Calculated properties

crystal  case  method  remark  result
thermal ALD of RuAl on Al/Ru-terminated RuAl(110) from Ru(tmm)(CO)3, then AlH3(N(CH3)3)  doses: 10 Pa for 2 s then 100 Pa for 10 s, with 5 s purges, tmm: trimethylenemethane  a mean-field microkinetic model on r2SCAN+rVV10//rev-vdW-DF2 (worse than guessing on published processes)  this model missed its lab check; the model has no sink for the precursor's carbon, so any that stays limits growth; the slab's lower magnetic state isn't used; the cycles deposit an excess of the co-reactant's metal, with solid Al2O3 favoured; the co-reactant alone keeps depositing its own metal  net Al GPC at 100 °C 2.1e+06 atoms/nm²; net Ru GPC at 100 °C 0.00 atoms/nm²
thermal ALD of CuAl on Al/Cu-terminated η2-CuAl(001) (axes b < c < a) from Cu(P(CH3)3)(acac), then AlCl3, then H2  doses: 10 Pa for 2 s then 100 Pa for 10 s then 100 Pa for 10 s, with 5 s purges, acac: acetylacetonate  a mean-field microkinetic model on r2SCAN+rVV10//rev-vdW-DF2 (worse than guessing on published processes)  this model missed its lab check; growth from the precursor alone may be false; the model has no sink for the precursor's carbon, so any that stays limits growth; saturation is unsure, as dense layers rebuild the surface; no growth of CuAl, with solid Al2O3 favoured; that may be false, as this functional puts deposition too far uphill; not yet steady  net Al GPC at 200 °C 0.00 atoms/nm²; net Cu GPC at 200 °C 0.0073 atoms/nm²; net Al GPC at 400 °C 0.00 atoms/nm²; net Cu GPC at 400 °C 0.00 atoms/nm²